First-principles data

r2SCAN gives bulk InP (F-43m) in which 3.12% of the phosphorus sites are occupied by bismuth (impurity density 6.1×10²⁰ cm⁻³) (periodic doping with neutral atoms, cell held at the pristine r2SCAN+rVV10 size and shape) (remark: not checked against measurements) a mean linear eigenstrain of the cell of 0.414 %, a fractional lattice constant change divided by dopant number density of 6.76 Å^3 and a theoretical ΔEg from dopant-induced strain only of -0.073 eV.
r2SCAN gives Al-doped GaAs (F-43m, 6.25% of Ga sites substituted, 1.4×10²¹ cm⁻³) (periodic arrangement of neutral dopant atoms, cell size and shape as in the undoped r2SCAN bulk) a mean linear eigenstrain of the cell of 0.012 % and a fractional lattice constant change divided by dopant number density of 0.09 Å^3.
r2SCAN predicts that InGaZnO4 (R3m) with Sc on 25% of the Zn sites (3.1×10²¹ cm⁻³) (crystal with Ga and Zn in separate layers, periodic array of neutral dopants, at the undoped r2SCAN lattice) (remark: not checked against measurements) has a mean linear eigenstrain of the cell of 0.855 %, a relative change in lattice parameter c on relaxing the cell of 0.937 %, an eigenstrain perpendicular to the c axis of 0.814 %, a fractional lattice constant change divided by dopant number density of 2.79 Å^3 and a theoretical ΔEg from dopant-induced strain only of -0.101 eV.
r2SCAN+rVV10 predicts that 2H-MoS2 (space group P63/mmc) doped with 2.3×10²¹ cm⁻³ rhenium occupying 12.5% of the molybdenum sites (bulk layered material, neutral dopants in a periodic supercell, r2SCAN+rVV10 lattice constants of the pristine host) (remark: not checked against measurements; rough, as the carriers share unlike valleys) has a mean linear eigenstrain of the cell of -0.102 %, a relative change in lattice parameter c on relaxing the cell of -0.521 %, an eigenstrain perpendicular to the c axis of 0.108 %, a fractional lattice constant change divided by dopant number density of -0.44 Å^3 and a theoretical ΔEg from dopant-induced strain only of -0.030 eV.
r2SCAN+rVV10 gives 2H-MoS2 (space group P63/mmc) doped with 2.3×10²¹ cm⁻³ phosphorus occupying 6.25% of the sulfur sites (bulk layered material, neutral dopants in a periodic supercell, r2SCAN+rVV10 lattice constants of the pristine host) (remark: not checked against measurements) a mean linear eigenstrain of the cell of -0.296 %, a relative change in lattice parameter c on relaxing the cell of -1.716 %, an eigenstrain perpendicular to the c axis of 0.414 %, a fractional lattice constant change divided by dopant number density of -1.28 Å^3 and a theoretical ΔEg from dopant-induced strain only of -0.100 eV.
r2SCAN predicts that bulk GaAs (F-43m) in which 1.56% of the gallium sites are occupied by zinc (impurity density 3.4×10²⁰ cm⁻³) (periodic arrangement of neutral dopant atoms, cell size and shape as in the undoped r2SCAN bulk) has a mean linear eigenstrain of the cell of -0.019 % and a fractional lattice constant change divided by dopant number density of -0.55 Å^3.
r2SCAN predicts that aluminum-doped R3m InGaZnO4 with a dopant concentration of 3.1×10²¹ cm⁻³ (25% of the gallium sites) (neutral impurities arranged periodically in a crystal with distinct Ga and Zn layers, at the pure host's r2SCAN lattice constants) (remark: not checked against measurements) has a mean linear eigenstrain of the cell of -0.368 %, a relative change in lattice parameter c on relaxing the cell of -0.170 %, an eigenstrain perpendicular to the c axis of -0.467 %, a fractional lattice constant change divided by dopant number density of -1.20 Å^3 and a theoretical ΔEg from dopant-induced strain only of 0.038 eV.
r2SCAN predicts that W-doped In2O3 (Ia-3, 6.25% of In sites substituted, 1.9×10²¹ cm⁻³) (periodic array of neutral dopants, site beside 6 O, at the undoped r2SCAN lattice, site symmetry 2) (remark: not checked against measurements; another form is close in energy, and other methods may prefer it) has a mean linear eigenstrain of the cell of 0.128 %, a fractional lattice constant change divided by dopant number density of 0.67 Å^3 and a theoretical ΔEg from dopant-induced strain only of -0.022 eV.
r2SCAN gives Zn-site-doped ZnO (P63mc, [Si]/([Si]+[Zn]) = 2.78%, N_Si = 1.2×10²¹ cm⁻³) (periodic arrangement of neutral dopant atoms, cell size and shape as in the undoped r2SCAN bulk) (remark: not checked against measurements) a mean linear eigenstrain of the cell of 0.125 %, a relative change in lattice parameter c on relaxing the cell of 0.306 %, an eigenstrain perpendicular to the c axis of 0.034 %, a fractional lattice constant change divided by dopant number density of 1.06 Å^3 and a theoretical ΔEg from dopant-induced strain only of -0.009 eV.
r2SCAN gives 3C-SiC (F-43m) with As on 3.12% of the Si sites (1.5×10²¹ cm⁻³) (periodic array of neutral dopants, at the undoped r2SCAN lattice) (remark: not checked against measurements) a mean linear eigenstrain of the cell of 0.098 %, a fractional lattice constant change divided by dopant number density of 0.65 Å^3 and a theoretical ΔEg from dopant-induced strain only of 0.002 eV.
r2SCAN gives germanium (space group Fd-3m) substitutionally doped with boron to 3.4×10²⁰ atoms/cm³ (0.781 atomic percent) (periodic arrangement of neutral dopant atoms, cell size and shape as in the undoped r2SCAN bulk) a mean linear eigenstrain of the cell of -0.250 % and a fractional lattice constant change divided by dopant number density of -7.32 Å^3.
r2SCAN predicts that Ge-doped GaAs (F-43m, 6.25% of As sites substituted, 1.4×10²¹ cm⁻³) (periodic arrangement of neutral dopant atoms, cell size and shape as in the undoped r2SCAN bulk) has a mean linear eigenstrain of the cell of 0.041 % and a fractional lattice constant change divided by dopant number density of 0.30 Å^3.
r2SCAN gives heavily Sn-doped Si3Ge (P-4m2) with 2.08% substitution on the Ge sublattice (2.5×10²⁰ cm⁻³) (ordered alloy host at its undoped r2SCAN lattice constants, with a periodic neutral impurity array) (remark: not checked against measurements) a mean linear eigenstrain of the cell of 0.083 %, a relative change in lattice parameter c on relaxing the cell of 0.086 %, an eigenstrain perpendicular to the c axis of 0.082 %, a fractional lattice constant change divided by dopant number density of 3.31 Å^3 and a theoretical ΔEg from dopant-induced strain only of 0.005 eV.
r2SCAN predicts that SnO2 (tetragonal, P42/mnm) with 3.12% Ti occupancy of the Sn site (8.6×10²⁰ cm⁻³) (periodic arrangement of neutral dopant atoms, cell size and shape as in the undoped r2SCAN bulk) (remark: not checked against measurements) has a mean linear eigenstrain of the cell of -0.139 %, a relative change in lattice parameter c on relaxing the cell of -0.208 %, an eigenstrain perpendicular to the c axis of -0.104 %, a fractional lattice constant change divided by dopant number density of -1.61 Å^3 and a theoretical ΔEg from dopant-induced strain only of 0.051 eV.
r2SCAN gives aluminum-doped R3m InGaZnO4 with a dopant concentration of 3.1×10²¹ cm⁻³ (25% of the indium sites) (neutral impurities arranged periodically in a crystal with distinct Ga and Zn layers, at the pure host's r2SCAN lattice constants) (remark: not checked against measurements) a mean linear eigenstrain of the cell of -1.089 %, a relative change in lattice parameter c on relaxing the cell of -0.328 %, an eigenstrain perpendicular to the c axis of -1.469 %, a fractional lattice constant change divided by dopant number density of -3.55 Å^3 and a theoretical ΔEg from dopant-induced strain only of 0.107 eV.
r2SCAN gives 3C-SiC (F-43m) with Al on 1.56% of the C sites (7.6×10²⁰ cm⁻³) (periodic array of neutral dopants, at the undoped r2SCAN lattice) (remark: not checked against measurements) a mean linear eigenstrain of the cell of 0.470 %, a fractional lattice constant change divided by dopant number density of 6.22 Å^3 and a theoretical ΔEg from dopant-induced strain only of 0.009 eV.
r2SCAN gives ZnO (P63mc) with Al on 1.39% of the Zn sites (5.9×10²⁰ cm⁻³) (periodic array of neutral dopants, at the undoped r2SCAN lattice) (remark: not checked against measurements) a mean linear eigenstrain of the cell of -0.011 %, a relative change in lattice parameter c on relaxing the cell of 0.036 %, an eigenstrain perpendicular to the c axis of -0.034 %, a fractional lattice constant change divided by dopant number density of -0.18 Å^3 and a theoretical ΔEg from dopant-induced strain only of 0.000 eV.
r2SCAN predicts that bulk SiGe (F-43m) in which 1.56% of the silicon sites are occupied by phosphorus (impurity density 3.7×10²⁰ cm⁻³) (ordered alloy host at its undoped r2SCAN lattice constants, with a periodic neutral impurity array) (remark: not checked against measurements) has a mean linear eigenstrain of the cell of -0.035 %, a fractional lattice constant change divided by dopant number density of -0.94 Å^3 and a theoretical ΔEg from dopant-induced strain only of -0.002 eV.
r2SCAN gives bulk GaAs (F-43m) in which 3.12% of the arsenic sites are occupied by carbon (impurity density 6.9×10²⁰ cm⁻³) (periodic arrangement of neutral dopant atoms, cell size and shape as in the undoped r2SCAN bulk) a mean linear eigenstrain of the cell of -0.617 % and a fractional lattice constant change divided by dopant number density of -8.99 Å^3.
r2SCAN predicts that Zn-site-doped ZnO (P63mc, [Al]/([Al]+[Zn]) = 6.25%, N_Al = 2.6×10²¹ cm⁻³) (periodic arrangement of neutral dopant atoms, cell size and shape as in the undoped r2SCAN bulk) (remark: not checked against measurements) has a mean linear eigenstrain of the cell of -0.033 %, a relative change in lattice parameter c on relaxing the cell of 0.151 %, an eigenstrain perpendicular to the c axis of -0.126 %, a fractional lattice constant change divided by dopant number density of -0.13 Å^3 and a theoretical ΔEg from dopant-induced strain only of -0.002 eV.
r2SCAN gives Si-doped InAs (F-43m, 6.25% of In sites substituted, 1.1×10²¹ cm⁻³) (periodic doping with neutral atoms, cell held at the pristine r2SCAN+rVV10 size and shape) (remark: not checked against measurements; rough, as the carriers share unlike valleys) a mean linear eigenstrain of the cell of -0.267 %, a fractional lattice constant change divided by dopant number density of -2.41 Å^3 and a theoretical ΔEg from dopant-induced strain only of 0.044 eV.
r2SCAN gives Zn-site-doped ZnO (P63mc, [Zr]/([Zr]+[Zn]) = 2.78%, N_Zr = 1.2×10²¹ cm⁻³) (periodic arrangement of neutral dopant atoms, cell size and shape as in the undoped r2SCAN bulk) (remark: not checked against measurements) a mean linear eigenstrain of the cell of 0.571 %, a relative change in lattice parameter c on relaxing the cell of 0.416 %, an eigenstrain perpendicular to the c axis of 0.649 %, a fractional lattice constant change divided by dopant number density of 4.86 Å^3 and a theoretical ΔEg from dopant-induced strain only of -0.023 eV.
r2SCAN predicts that bulk SiGe (F-43m) in which 3.12% of the silicon sites are occupied by lead (impurity density 7.3×10²⁰ cm⁻³) (ordered alloy host at its undoped r2SCAN lattice constants, with a periodic neutral impurity array) (remark: not checked against measurements) has a mean linear eigenstrain of the cell of 0.388 %, a fractional lattice constant change divided by dopant number density of 5.29 Å^3 and a theoretical ΔEg from dopant-induced strain only of 0.018 eV.
r2SCAN+rVV10 gives 2H-WS2:N (P63/mmc, [N] = 5.7×10²⁰ cm⁻³, 1.56% of S sites) (bulk layered material, neutral dopants in a periodic supercell, r2SCAN+rVV10 lattice constants of the pristine host) (remark: not checked against measurements) a mean linear eigenstrain of the cell of -0.184 %, a relative change in lattice parameter c on relaxing the cell of -0.423 %, an eigenstrain perpendicular to the c axis of -0.064 %, a fractional lattice constant change divided by dopant number density of -3.20 Å^3 and a theoretical ΔEg from dopant-induced strain only of -0.021 eV.
r2SCAN gives C-doped InP (F-43m, 6.25% of In sites substituted, 1.2×10²¹ cm⁻³) (neutral impurity centers of point symmetry 3m, periodically repeated, lattice vectors from the r2SCAN+rVV10 pristine crystal) (remark: not checked against measurements; another form is close in energy, and other methods may prefer it) a mean linear eigenstrain of the cell of -1.142 %, a fractional lattice constant change divided by dopant number density of -9.32 Å^3 and a theoretical ΔEg from dopant-induced strain only of 0.200 eV.
r2SCAN gives Si3Ge (P-4m2) with Ga on 6.25% of the Ge sites (7.5×10²⁰ cm⁻³) (ordered alloy, periodic array of neutral dopants, at the undoped r2SCAN lattice) (remark: not checked against measurements) a mean linear eigenstrain of the cell of 0.011 %, a relative change in lattice parameter c on relaxing the cell of 0.079 %, an eigenstrain perpendicular to the c axis of -0.023 %, a fractional lattice constant change divided by dopant number density of 0.15 Å^3 and a theoretical ΔEg from dopant-induced strain only of -0.004 eV.
r2SCAN gives silicon (space group Fd-3m) substitutionally doped with bismuth to 7.7×10²⁰ atoms/cm³ (1.56 atomic percent) (periodic arrangement of neutral dopant atoms, cell size and shape as in the undoped r2SCAN bulk) a mean linear eigenstrain of the cell of 0.354 % and a fractional lattice constant change divided by dopant number density of 4.56 Å^3.